Simulation summary

BaSr2Cu6Ga3 (space group C2/m) was studied in DFT-PBEsol, where its V/N equals 21 Å³ per atom.
Within r²SCAN+rVV10, PbSi2Ge2 (space group Cm) is found to have a V/N of 24 Å³ per atom.
MgCd2BeS4 (space group Pm) was studied in SevenNet-0 (machine-learned potential), where its V/N equals 22 Å³ per atom.
Within DFT-r2SCAN, Sc6BiSb3Te2 (space group C2) is found to have a V/N of 26 Å³ per atom.